PBEsol ΔSCF on r2SCAN+rVV10 geometries run on Ir(111), with a quarter layer of O in fcc hollows (2×2), surface Ir atom (bonded to 9 Ir, and to C of the adsorbate; 1.2 Å below the adsorbate-free surface's top heavy atom) beside intact adsorbed (1,5-cyclooctadiene)(ethylcyclopentadienyl)iridium, coverage 0.98 per nm² (remark: its lab check passed, but had no case like this) finished: core-level Ir 4f7/2 binding energy (from the Fermi level, calibrated to one measured line) = 60.53 eV, core-level Ir 4f7/2 binding-energy shift (relative to the substrate's own line) = -0.28 eV